SrTcO3 (Pnma) / r2SCAN with spin-orbit coupling / canting angle 0.94 ° / weak moment per magnetic atom 0.040 μB
CrF3 (P4_2/mnm) / r2SCAN+U with spin-orbit coupling / canting angle 0.01 ° / weak moment per magnetic atom 0.000 μB
TiVO3 (R3c) / r2SCAN+U with spin-orbit coupling / canting angle 0.48 ° / weak moment per magnetic atom 0.021 μB
MoClF2 (Imma) / r2SCAN with spin-orbit coupling / canting angle 1.69 ° / weak moment per magnetic atom 0.080 μB